Calculated properties

| compound | space group | theory | result |
|---|---|---|---|
| Zr3Pt2N2 | P63/mmc, No. 194 | r²SCAN | net magnetic moment 0.00 μB per atom |
| Y20Hf9N32 | R32, No. 155 | HSE06 | volume 14.1 Å³ per atom |